First-principles data

* AlInCu2Se3S(100) surface [P1]: HSE06, as a correction to r2SCAN+rVV10 HSE06-calculated ionization energy (IE) 5.87 eV, E_vac − E_CBM (HSE06, most stable face) 4.24 eV
* TlSc11Al12N24 [Pm]: r2SCAN meta-GGA cell volume per atom 12.3 Å3/atom
* Bi3SbTe6 [P2_1/m], Cu_i defect: the study of a defect (r2SCAN+rVV10, against HSE06's band edges) formation energy of the defect with the Fermi level at mid-gap, under growth conditions that favour it 0.11 eV, interstitial E_f at EF = Eg/2 (elemental chemical potential) 0.11 eV
* Heusler MnCo2Ge(110) surface: r2SCAN meta-GGA O adsorption energy (r2SCAN) -0.84 eV
* AlNb3B8 [P6/mmm]: r2SCAN meta-GGA net magnetic moment μ 0.00 μB/atom
* Pt7CuN16 [R-3]: r2SCAN meta-GGA largest local moment 0.39 μ_B, saturation magnetization 0.05 T, abs((N_↑ − N_↓)/(N_↑ + N_↓)) at EF 72 %, energy change from FM to the most stable non-FM ordering 7 meV per magnetic atom
* Mo2Te3Se [P-6m2]: r2SCAN+rVV10 crystallographic density Dx 7.44 g/cm³, energy relative to the most stable decomposition products 23 meV atom⁻¹, E_coh per atom 4.10 eV per atom
* In3PdSr2(20-1) surface [Cm]: r2SCAN meta-GGA E_surf 0.54 J/m^2
* U2Y3O10 [C2/m]: HSE06 hybrid DFT computed minimum direct energy gap 1.77 eV
* NbCaO4 [P-1]: HSE06 hybrid DFT computed minimum direct energy gap 4.79 eV, crystallographic density Dx 3.86 g/cm³, energy relative to the most stable decomposition products 54 meV atom⁻¹
* Sc5SbSe4 [Immm]: r2SCAN+rVV10 formation energy from the elements -1.68 eV per atom
* NaCl-type SnSb: r2SCAN+rVV10 bulk modulus K 61 GPa
* CuRhLa [Imma]: r2SCAN meta-GGA mean formation energy of a set of vacancies 0.75 eV
* Zn2RhLi5 [R-3m]: r2SCAN meta-GGA formation energy from the elements -0.20 eV per atom
* Si2Se [Cmcm]: DFT (PBEsol) bulk modulus K 32 GPa
* CaAsP2 [P-1]: r2SCAN meta-GGA cell volume per atom 21.4 Å3/atom